First-principles data

[r2SCAN] orthorhombic Sr₅Rh₁₄B₁₀(105) surface (space group No. 69): E_vac − E_F = 3.21 eV
[r2SCAN+rVV10] monoclinic Tb₅SnTe₅(101) surface (space group No. 12): E_vac − E_F = 3.71 eV
[r2SCAN] Cu2MnAl Heusler alloy (space group Fm-3m), (331) surface: E_vac − E_F = 4.28 eV
[r2SCAN] Zr2O (space group P312), (11-22) surface: E_vac − E_F = 3.46 eV